Computed values

Compound & Space group & Functional & ΔE$_{f}$ [eV per atom] \\
\hline
BiNiO3 & R3c & r²SCAN+U & -1.1 \\
rhombohedral Ag$_{3}$HgRu$_{4}$O$_{12}$ & R3 & r2SCAN meta-GGA & -0.8 \\
NaNd3SiS7 & P63 & r2SCAN meta-GGA & -1.9 \\
orthorhombic NdTaO$_{4}$ & I222 & r2SCAN meta-GGA & -3.4 \\
orthorhombic RhVO$_{4}$ & Cmcm & r2SCAN meta-GGA & -1.9 \\
rhombohedral Ba$_{9}$W$_{7}$O$_{27}$ & R$\bar{3}$m & r2SCAN meta-GGA & -2.8 \\
trigonal Pb$_{2}$NiF$_{6}$ & P$\bar{3}$ & r²SCAN+U+rVV10 & -2.5 \\
orthorhombic Sn$_{2}$Ir$_{3}$O$_{10}$ & Cmmm & r2SCAN meta-GGA & -1.3 \\